CdSc2O4 in #227 / r2SCAN+rVV10 / elastic shear modulus 58 GPa / modulus of elasticity in tension 156 GPa
CuPtO2 in Pmna / DFT-r2SCAN / elastic shear modulus 49 GPa / modulus of elasticity in tension 134 GPa
Co7Ni3 in Amm2 / DFT-r2SCAN / elastic shear modulus 105 GPa / modulus of elasticity in tension 273 GPa
Hg4SeS3 in #31 / r2SCAN+rVV10 / elastic shear modulus 13 GPa / modulus of elasticity in tension 35 GPa
W15IrC16 in #42 / DFT-r2SCAN / elastic shear modulus 294 GPa / modulus of elasticity in tension 709 GPa
LaMg6Sn2 in #123 / DFT-r2SCAN / elastic shear modulus 25 GPa / modulus of elasticity in tension 63 GPa
Ta5Ga2Si in #140 / DFT-r2SCAN / elastic shear modulus 128 GPa / modulus of elasticity in tension 318 GPa
black dioptase (copper(II) metasilicate) in #148 / r2SCAN+U / elastic shear modulus 35 GPa / modulus of elasticity in tension 93 GPa
LiLa3Ge3 in #12 / DFT-r2SCAN / elastic shear modulus 39 GPa / modulus of elasticity in tension 96 GPa
Ti5N4 in P-3m1 / DFT-r2SCAN / elastic shear modulus 148 GPa / modulus of elasticity in tension 371 GPa; vs measured: TiN0.8 (alloy, Fm-3m): Young's modulus 408 GPa (film, 298 K, approximate composition, 5 um magnetron-sputtered coating on steel, nanoindentation)
MoNiB2 in #62 / DFT-r2SCAN / elastic shear modulus 161 GPa / modulus of elasticity in tension 405 GPa
CuSb in #194 / DFT-PBEsol / elastic shear modulus 31 GPa / modulus of elasticity in tension 85 GPa